r²SCAN predicts that an O atom (bonded to 3 In; 2.51 Å from the defect) at interstitial H (charge +1; as a hydroxyl; nearest metals In at 2.6 Å, In at 2.7 Å, Zn at 2.9 Å, In at 2.9 Å and In at 3.1 Å) in amorphous In-Ga-Zn oxide (In:Ga:Zn = 3:1:1) (remark: not checked against measurements; a learned potential made the glass; without the cell's charged background, about 0.2 eV higher per unit of positive charge; with the core hole its sign may differ) has an initial-state O 1s binding energy relative to the average for oxygen in the defect-free film of -0.17 eV and a defect-induced initial-state shift in the O 1s binding energy of the same atom of 0.11 eV.
r²SCAN gives an O atom (bonded to 1 In, 1 Ga and 2 Zn; 2.52 Å from the defect) at an O vacancy (charge +2; the missing O was bonded to 2 Ga and 2 Zn; nearest metals Ga at 2.1 Å, Zn at 2.2 Å, Zn at 2.3 Å, Ga at 2.3 Å and In at 3.4 Å) in amorphous phase of InGaZnO4 (3 K/ps quench) (remark: not checked against measurements; a learned potential made the glass; without the cell's charged background, about 0.2 eV higher per unit of positive charge; with the core hole its sign may differ) an initial-state O 1s binding energy relative to the average for oxygen in the defect-free film of 0.82 eV and a defect-induced initial-state shift in the O 1s binding energy of the same atom of 0.72 eV.
r²SCAN predicts that an O atom (bonded to 4 In; 2.94 Å from the defect) at an O vacancy holding two H (charge +2; as one H on metal and a hydroxyl; the missing O was bonded to 3 In and 1 Zn; nearest metals Zn at 1.9 Å, In at 2.1 Å, In at 2.2 Å, In at 2.4 Å and In at 3.6 Å) in a-In–Ga–Zn–O with cation ratio In:Ga:Zn = 4:1:1 (remark: not checked against measurements; a learned potential made the glass; without the cell's charged background, about 0.2 eV higher per unit of positive charge; with the core hole its sign may differ) has an initial-state O 1s binding energy relative to the average for oxygen in the defect-free film of 0.21 eV and a defect-induced initial-state shift in the O 1s binding energy of the same atom of 0.15 eV.
r²SCAN gives an O atom (bonded to 1 In and 2 Ga; 3.55 Å from the defect) at interstitial H (charge -1; as a hydroxyl; nearest metals Ga at 2.4 Å, Ga at 2.5 Å, In at 2.7 Å, In at 2.7 Å and Ga at 2.7 Å) in amorphous oxide of In and Ga in the atomic ratio 1:1 (remark: not checked against measurements; a learned potential made the glass; metals trap two of the electrons, and in HSE06 such forms are almost never as stable as charge +1; includes a lasting rearrangement of the glass; without the cell's charged background, about 0.2 eV higher per unit of positive charge; with the core hole its sign may differ) an initial-state O 1s binding energy relative to the average for oxygen in the defect-free film of 0.12 eV and a defect-induced initial-state shift in the O 1s binding energy of the same atom of 0.17 eV.
r²SCAN gives an O atom (bonded to 3 Ga; 2.02 Å from the defect) at an O vacancy holding one H (charge +1; as H on metal; the missing O was bonded to 3 Ga; nearest metals Ga at 1.7 Å, Ga at 1.9 Å, Ga at 2.1 Å, Ga at 3.3 Å and Ga at 3.4 Å) in amorphous form of Ga2O3 (remark: not checked against measurements; a learned potential made the glass; without the cell's charged background, about 0.2 eV higher per unit of positive charge; with the core hole its sign may differ) an initial-state O 1s binding energy relative to the average for oxygen in the defect-free film of 0.15 eV and a defect-induced initial-state shift in the O 1s binding energy of the same atom of 0.25 eV.
r²SCAN gives an O atom (neighbours Ga at 1.89 Å (which has 5 O), Zn at 1.96 Å (4 O), Zn at 2.02 Å (4 O)) in amorphous In-Ga-Zn oxide (In:Ga:Zn = 2:1:3) (defect-free, quenched sample 1) (remark: not checked against measurements; a learned potential made the glass) an initial-state O 1s binding energy relative to the average for oxygen in the defect-free film of 0.17 eV.
r²SCAN predicts that an O atom (bonded to 3 In; 2.44 Å from the defect) at interstitial H (charge -1; as H on metal; nearest metals In at 1.9 Å, In at 1.9 Å, In at 2.6 Å, In at 2.6 Å and In at 3.8 Å) in amorphous form of In2O3 (remark: not checked against measurements; a learned potential made the glass; usually not the lowest form at this charge; without the cell's charged background, about 0.2 eV higher per unit of positive charge; with the core hole its sign may differ) has an initial-state O 1s binding energy relative to the average for oxygen in the defect-free film of -0.31 eV and a defect-induced initial-state shift in the O 1s binding energy of the same atom of -0.35 eV.
r²SCAN predicts that interstitial H (charge +1) in amorphous oxide of In and Zn in the atomic ratio 1:1 (remark: not checked against measurements; a learned potential made the glass; without the cell's charged background, about 0.2 eV higher per unit of positive charge; with the core hole its sign may differ; some sites aren't minima in HSE06; most sites include a lasting rearrangement of the glass) has a ΔBE(O 1s) (initial state, with defect minus without for the same atoms, mean over non-OH O at r ≤ 4 Å from the defect, 15-site average) of 0.06 eV, a lowest of 15 per-site averages of the initial-state O 1s XPS binding energy shift for non-hydroxyl oxygen within 4 Å of the defect, with respect to the same atoms in its absence of -0.03 eV and an initial-state O 1s binding energy shift (averaged over non-hydroxyl O within 4 Å of the defect, relative to the same atoms in the defect-free structure, maximum of 15 sites) of 0.21 eV.
r²SCAN gives an O atom (bonded to 2 In and 1 Zn; 3.10 Å from the defect) at an O vacancy (charge +2; the missing O was bonded to 4 Zn; nearest metals Zn at 2.4 Å, Zn at 2.5 Å, Zn at 2.6 Å, Zn at 2.6 Å and Zn at 3.3 Å) in amorphous oxide of In and Zn in the atomic ratio 1:3 (remark: not checked against measurements; a learned potential made the glass; includes a lasting rearrangement of the glass; without the cell's charged background, about 0.2 eV higher per unit of positive charge; with the core hole its sign may differ) an initial-state O 1s binding energy relative to the average for oxygen in the defect-free film of 0.34 eV and a defect-induced initial-state shift in the O 1s binding energy of the same atom of 0.64 eV.
r²SCAN predicts that an O atom (neighbours Zn at 1.89 Å (which has 3 O), Zn at 2.00 Å (4 O), In at 2.11 Å (5 O), In at 2.26 Å (6 O); 2.7 Å from the defect) at an O vacancy holding one H (charge +1; as H on metal; the missing O was bonded to 2 In and 2 Zn; nearest metals Zn at 2.0 Å, In at 2.2 Å, In at 2.2 Å, Zn at 2.5 Å and Zn at 3.5 Å) in a-In–Ga–Zn–O with cation ratio In:Ga:Zn = 2:1:1 (remark: not checked against measurements; a learned potential made the glass; without the cell's charged background, about 0.2 eV higher per unit of positive charge; with the core hole its sign may differ) has an initial-state O 1s binding energy relative to the average for oxygen in the defect-free film of 0.88 eV and a defect-induced initial-state shift in the O 1s binding energy of the same atom of 0.60 eV.
r²SCAN gives an O atom (bonded to 1 In, 1 Ga and 2 Zn; 2.65 Å from the defect) at an O vacancy (charge 0; the missing O was bonded to 1 In, 1 Ga and 1 Zn; nearest metals Ga at 1.4 Å, In at 1.8 Å, Zn at 2.4 Å, Zn at 3.2 Å and Zn at 3.3 Å) in a-In–Ga–Zn–O with cation ratio In:Ga:Zn = 1:1:2 (remark: not checked against measurements; a learned potential made the glass; with the core hole its sign may differ) an initial-state O 1s binding energy relative to the average for oxygen in the defect-free film of 0.50 eV and a defect-induced initial-state shift in the O 1s binding energy of the same atom of 0.25 eV.
r²SCAN gives an O atom (neighbours Ga at 1.92 Å (which has 4 O), Ga at 1.94 Å (4 O), Zn at 2.00 Å (4 O), In at 2.27 Å (5 O); 2.62 Å from the defect) at an O vacancy holding one H (charge +1; as H on metal; the missing O was bonded to 2 In, 1 Ga and 1 Zn; nearest metals Ga at 1.7 Å, In at 2.1 Å, In at 2.6 Å, Zn at 2.6 Å and Ga at 3.7 Å) in a-In–Ga–Zn–O with cation ratio In:Ga:Zn = 1:3:2 (remark: not checked against measurements; a learned potential made the glass; without the cell's charged background, about 0.2 eV higher per unit of positive charge; with the core hole its sign may differ) an initial-state O 1s binding energy relative to the average for oxygen in the defect-free film of 1.00 eV and a defect-induced initial-state shift in the O 1s binding energy of the same atom of 0.36 eV.